Within r2SCAN, V6IrNi (Pm-3) is found to have an average DOS within approximately ±0.4 eV of the Fermi level of 0.953 states/eV per atom.
The Pb_{Al} defect in B2 PdAl (Pm-3m) (1 in 16) was studied in r2SCAN, where its lattice parameter a equals 3.080 Å, its average distance from the impurity site to the 8 nearest atoms equals 2.808 Å and its relative change in volume per atom equals 2.752 %.
Within sX-LDA, PbSn2ZnSe2S2 (P1) is found to have a calculated E_gap of 0.94 eV.
the Ni2AuIn4 (10-11) surface (R-3m) (7.2 Å film) was studied in r2SCAN, where its surface energy σ equals 0.89 J/m².